First-principles data

crystal & space group & system & theory & electron affinity (EA) [eV] \\
\hline
(001) Si surface & C2/m, monoclinic & 11.1 Å thick hydrogen-passivated film & hybrid DFT (HSE06) & 3.60 \\